Computed values

Formula; Symmetry; Theory; Lowest optical phonon at the zone centre (negative if imaginary) [cm⁻¹]
Pt2Cu5; C2/c; PBEsol; 72.83
Rh2NiGe; #225; PBEsol; 148.0
HfNbIn; I4mm; PBEsol; 140.1
InAu2Sb; #187; PBEsol; 56.81